DFT results

When TiIr7 (Fm-3m) (ε_biax = +2% in the (001) plane) is calculated with PET-OMat-S (machine-learned potential), the min. optical phonon freq. at Γ (imag. as negative) is 83.48 1/cm.

When SrB2SiO6 (R-3) (in the CaB2SiO6 lattice) is calculated with MACE-MPA-0 (machine-learned potential), the min. optical phonon freq. at Γ (imag. as negative) is 159.2 1/cm.

We ran r²SCAN on Ta8Si3C (P422) and found that its min. optical phonon freq. at Γ (imag. as negative) is -58.21 1/cm.

When In3BP3Sb (P3m1) (in the Ga3BP3Sb lattice) is calculated with r²SCAN, the min. optical phonon freq. at Γ (imag. as negative) is -78.37 1/cm.

When Al3Ga2Sb2As3 (Cm) is calculated with PET-OMAD-S (machine-learned potential), the min. optical phonon freq. at Γ (imag. as negative) is 52.45 1/cm.

We ran r²SCAN on CsNbO3 (R3m) and found that its min. optical phonon freq. at Γ (imag. as negative) is 153.0 1/cm.

We ran r²SCAN on ScAlNAs (R3m) and found that its min. optical phonon freq. at Γ (imag. as negative) is 32.76 1/cm.

When KBaSF (P4/nmm) is calculated with PET-MAD-S 1.6 (machine-learned potential), the min. optical phonon freq. at Γ (imag. as negative) is 47.23 1/cm.

When MgVPO2F8 (Cm) is calculated with rVV10, the min. optical phonon freq. at Γ (imag. as negative) is 30.55 1/cm.

We ran PET-MAD-S 1.6 (machine-learned potential) on AlTlSb2 (I-42d) (on the lattice of AlTlBi2) and found that its min. optical phonon freq. at Γ (imag. as negative) is 40.87 1/cm.

We ran MACE-MPA-0 (machine-learned potential) on YFe2GeSi (I4mm) (+1.5% equibiaxial strain in (001), other strain components zero) and found that its min. optical phonon freq. at Γ (imag. as negative) is 104.9 1/cm.

When TiS (P63/mmc) (+3% shear strain between [11-20] and [1-100]) is calculated with HSE, the min. optical phonon freq. at Γ (imag. as negative) is 254.3 1/cm.